Calculated properties

* TiO2 [P42/mnm], (111) cleavage, rutile type, corrugated cut with 0.24 Å interlocking depth, symmetric O termination: r2SCAN (remark: may depend on the slab's thickness; this cut was chosen for its relaxed work, and a flat one may break fewer bonds; on a k-mesh that may miss the band edges) calculated band gap (rigidly separated, far apart) 1.58 eV
* GaAs [F-43m], ordered alloy with P on 1 of 8 As sites, neutral Ga8As7P cell of symmetry F-43m, in shear on (111) along [11-2], other stresses relaxed: HSE06 on r²SCAN geometries (remark: on a coarse k-mesh that may miss the band edges) band gap (from the highest filled to the lowest empty level, so zero if the guest adds carriers, at r2SCAN's highest stress) 0.00 eV